Simulation summary

r²SCAN run on Sc3RhIn3Ge2 [P-62m] finished: real part of the dielectric function at 633 nm = 12, imaginary part of the dielectric function at 633 nm = 19